Simulation summary

compound & symmetry & functional & refractive index at 589 nm (along a) & refractive index at 589 nm (along b) & refractive index at 589 nm (along c) \\
\hline
ZnGdCsTe₂Se & Cmcm & r2SCAN+rVV10 shifted to the HSE06 gap & 2.98 & 2.66 & 2.79 \\